Computed values

r2SCAN meta-GGA gives C14 Laves phase Tc2Zr an a-axis plasma energy of 3.9 eV and a ħω_p,c of 4.2 eV.

r2SCAN meta-GGA predicts that A15 IrV3 has a highest phonon frequency ω_max of 350 cm^-1, a mean vibrational frequency of 221 cm^-1, an equivalent Debye temperature for the first phonon frequency moment of 424 K, a widest gap in the phonon density of states of 13 cm^-1, a zero-point vibrational energy (ZPVE) of 41.1 meV/atom and a specific isochoric heat capacity cv at T = 298 K of 0.261 kJ/(kg K). In experiments on it, the Debye temperature is 460 K (A15).

r²SCAN+rVV10 predicts that BiScS3 [P21/m] (at 300 K) has a median vg of heat-carrying phonons along the κ_max direction of 1.6 km s⁻¹ and a median relaxation time τ of the heat carriers in the direction of maximum thermal conductivity of 9.2 ps.

r2SCAN meta-GGA predicts that Rh2ThB2C [I4/mmm, No. 139] has a N(EF) with SOC of 0.17 per eV per atom.

r2SCAN meta-GGA predicts that In2MgN2 [R-3m, No. 166] (calculated at 600 K) has an upper cut-off frequency enclosing 50% of the integrated spectral thermal conductivity κ(ω) for 100 nm grains of 94 cm^-1 and an upper cut-off frequency enclosing 90% of the integrated spectral thermal conductivity κ(ω) for 100 nm grains of 172 cm^-1.

r²SCAN+rVV10 predicts that ordered Hg0.5Cd0.5S [R3m, No. 160] has a V/N of 25 A^3/atom.

r2SCAN meta-GGA gives TaLa3O7 [P-1, No. 2] (calculated at 600 K) an upper cut-off frequency enclosing 50% of the integrated spectral thermal conductivity κ(ω) for 100 nm grains of 61 cm^-1 and an upper cut-off frequency enclosing 90% of the integrated spectral thermal conductivity κ(ω) for 100 nm grains of 280 cm^-1.

HSE06 + spin-orbit coupling predicts that n-type carriers in ScBiSe3 [R3m, No. 160] has a highest power factor normalised by the relaxation time at 300 K of 2.4 ×10¹⁰ W/(m K² s), a highest power factor normalised by the relaxation time at 600 K of 7.4 ×10¹⁰ W/(m K² s) and a highest power factor normalised by the relaxation time at 900 K of 12 ×10¹⁰ W/(m K² s).